Computed values

r²SCAN gives S at a substitutional site ($\mathrm{S_{Ge}}$) in diamond-cubic germanium [Fd$\bar{3}$m, no. 227] (net charge +2 e) a S off-site displacement Δr of 0.00 Å.